Crystal & Case & Method & Remark & Reverse barrier [eV] \\
\hline
bare α-quartz SiO2(0001), closed by siloxane bridges & reaction Hf(NEtMe)4 → Hf(NEtMe)3* + NEtMe* (dissociative adsorption), 1.44 nm² supercell & HSE06-D3(BJ)//r²SCAN+rVV10 & r2SCAN+rVV10 missed its lab check on barriers; another bond may react more easily; may be largely strain & 0.04 \\